First-principles data

gaseous ZrF(OH)⁻ (doublet, anion of: fluoro(hydroxo)zirconium) was studied in ωB97X-D3(BJ), where its Zr partial atomic charge (Hirshfeld) equals -0.30 e, its F partial atomic charge (Hirshfeld) equals -0.38 e, its Hirshfeld charge on the OH ligand equals -0.32 e, its Hirshfeld spin on Zr equals 1.00, its Hirshfeld spin on F equals 0.00 and its Hirshfeld spin on the coordinated OH group equals 0.00.

Within DD-PBE0, interstitial oxygen in low-density amorphous InGaZnO4 (5.53 g/cm³) (at a site where it rests at charge 0 as a peroxide ion, with O bonded to Zn at 2.06 Å, Ga at 2.23 Å, In at 2.43 Å, and O bonded to Zn at 2.03 Å, In at 2.19 Å, Fermi level at the conduction band minimum, against ½O2) (remark: a learned potential made the glass; not checked against measurements, and a related check on crystals missed; one site in one model) is found to have a ΔE_f (charge 0) of 0.88 eV and a ΔE_f (charge -2) of -1.90 eV.

CH2NCH adsorbed on the Al/Ir-terminated IrAl(110) surface was studied in optB88-vdW//rev-vdW-DF2 (remark: the same calculation in rev-vdW-DF2 missed its lab check), where its ΔE_form with CH4, NH3 and H2 gases as the energy reference equals 2.67 eV.

Within transition-state theory on RPBE with r2SCAN+rVV10's prefactor, a single copper adatom on copper (100) with gallium on a quarter of the top-layer lattice sites (remark: not checked against measurements; the added element's arrangement is assumed) is found to have a surface-diffusion hop rate per path, lowest-barrier direction, 25 °C of 17000 s⁻¹, a surface-diffusion hop rate per path, lowest-barrier direction, 100 °C of 790000 s⁻¹, a surface-diffusion hop rate per path, lowest-barrier direction, 250 °C of 6.4e+07 s⁻¹ and a surface-diffusion hop rate per path, lowest-barrier direction, 400 °C of 7.4e+08 s⁻¹.

the cleavage of the Si–Si bond in the Si cluster model Si(SiH3)2(OH)-SiH3 by H3PO4 in water (adduct-free direct pathway, 1 M etchant, 3 added explicit waters) was studied in PBE0-D3(BJ)/SMD//B3LYP-D4 (remark: this method missed its lab check), where its Gibbs free energy barrier at 25 °C (largest rise from the reactants or any preceding minimum) equals 120.7 kJ/mol and its log10 of the Eyring rate constant per bond (s⁻¹) at 25 °C and 1 M etchant equals -8.3.

Within TASK, V_O near the interface of an amorphous Al2O3 layer on bixbyite In2O3(001) (2.4 Å into the bixbyite In2O3 from interface 1, at a site bonded to 4 In) (remark: one site in one model; a metastable level in HSE06; the same calculation in HSE06 missed its lab check) is found to have a position of the +2/+1 defect level above the bixbyite In2O3 valence band maximum of 2.44 eV and a position of the +1/0 defect level above the bixbyite In2O3 valence band maximum of 1.70 eV.

Within optB88-vdW//r2SCAN+rVV10, the reaction HfI4 → HfI3* + I* at a full inhibitor layer of butylphosphonic acid (bound by BuPO3H2 → PC4H10O3* + ½ H2; 5.7 per nm²) on clean ruthenium (0001) surface (1.57 nm² supercell) (remark: not checked against measurements; from a constrained structure, not a true saddle; the inhibitors move aside, over an unknown barrier; the reference layer relaxed to a lower form) is found to have a TS energy relative to separated reactants of 6.14 eV, an activation barrier from the adsorbed state of 6.86 eV and a ΔE_TS, inhibited minus uninhibited surface, each at its best site of 10.78 eV.

the gas-phase ion-pair dissociation e⁻ + NH2I → NHI⁺ + H⁻ + e⁻ was studied in CCSD(T)//ωB97X-D3(BJ) (remark: not checked against measurements; a ground state's spin is unsure), where its thermochemical threshold at 0 K equals 12.85 eV.

(cyclopentadienyl)tris(dimethylamido)hafnium adsorbed on a full inhibitor layer of trimethoxy(phenyl)silane (bound by SiPh(OMe)3 + H* → SiC8H11O2* + CH4O; 2.1 per nm²) on amorphous SiO2 with 4.1 OH/nm² (1.45 nm² supercell) was studied in HSE06-D3(BJ)//r2SCAN+rVV10 (remark: not checked against measurements; one patch of a glass that a learned potential made; the slab has a lower form), where its adsorption energy for molecular (undissociated) adsorption, negative if favorable equals -0.81 eV.

Within r2SCAN+rVV10, the reaction Si-H + HF → Si-F + H2 of one molecule with one Si-H bond in Si44N62H26 model of a-SiN:H with 20% hydrogen content (at one 1.48 Å bond picked for a low transition state, with the attacked Si bonded to H at 1.48, N at 1.69, N at 1.72 and N at 1.78 Å, and the leaving H to 1 Si, before the molecule comes) (remark: the glass is a bond-switching model) is found to have a Bader atomic charge Q of the attacked silicon centre of 3.00 e and a QTAIM charge of the leaving H atom of -0.68 e.

Mo at the C position in 4H-SiC (4H phase, hexagonal carbon site, charge state 0, Mo displaced on relaxation as in a vacancy-interstitial pair, defect density 1e20 cm^-3) was studied in HSE06 (partly with r2SCAN force constants) + T-matrix and Boltzmann transport (remark: the same calculation in r2SCAN missed its lab check; from a small supercell, whose images affect the defect strongly), where its ⟨τ_ph-def⁻¹⟩ at 2 THz equals 1.1 ns⁻¹, its ⟨τ_ph-def⁻¹⟩ at 3 THz equals 8.0 ns⁻¹, its ⟨τ_ph-def⁻¹⟩ at 4 THz equals 49 ns⁻¹, its ⟨τ_ph-def⁻¹⟩ at 6 THz equals 350 ns⁻¹, its ⟨τ_ph-def⁻¹⟩ at 8 THz equals 210 ns⁻¹ and its ⟨τ_ph-def⁻¹⟩ at 12 THz equals 170 ns⁻¹.

tetragonal YRu2Si2 in I4/mmm, #139 was studied in TASK (remark: not checked against measurements), where its Sharvin conductance per unit area through the (001) plane equals 0.658 ×10¹⁵ S/m², its Sharvin conductance per unit area through the (100) plane equals 0.508 ×10¹⁵ S/m², its Sharvin conductance per unit area through the (110) plane equals 0.486 ×10¹⁵ S/m², its Sharvin conductance per unit area through the (101) plane equals 0.539 ×10¹⁵ S/m², its Sharvin conductance per unit area through the (111) plane equals 0.491 ×10¹⁵ S/m² and its orientation-averaged ballistic conductance per unit area equals 0.556 ×10¹⁵ S/m².

Within r2SCAN+rVV10 on rev-vdW-DF2 geometries, an ordered monolayer of the carboxylic acid C13H26O2 (R-COOH → RCOO* + ½ H2, R = dodecyl) on bare Ta(110) substrate (remark: not checked against measurements; a small difference, which magnifies errors; at one density or more, a carboxylate has bent over, and binds through its carbon too) is found to have a differential reaction energy per molecule from 3.72 to 4.35 molecules/nm² (negative = favorable) of -4.3 eV and a differential reaction energy per molecule from 4.35 to 5.21 molecules/nm² (negative = favorable) of 0.0 eV.

flake-C10 adsorbed on Mo(110) (flake-C10: two fused rings of six bare carbon atoms) was studied in optB88-vdW//rev-vdW-DF2 (remark: the same calculation in rev-vdW-DF2 missed its lab check), where its formation energy referenced to gas-phase CH4 and H2 equals 13.09 eV.

the gas-phase dissociative ionization e⁻ + Si(iPr)4 → Si(iPr)3⁺ + iPr + 2 e⁻ was studied in ωB97M-V//ωB97X-D3(BJ) (remark: not checked against measurements), where its thermochemical threshold at 0 K equals 9.30 eV.

Within ωB97M-V//r2SCAN+rVV10, the reaction La* + 3 CH3OH(g) → La vacancy holding 3 H + La(OCH3)3(g) at a top La atom (originally bonded to 6 O) on bare (0001) surface of hexagonal La2O3 (1.20 nm² surface cell) (remark: r2SCAN+rVV10 missed its lab check on which materials etch) is found to have an overall ΔE per removed atom of 0.92 eV.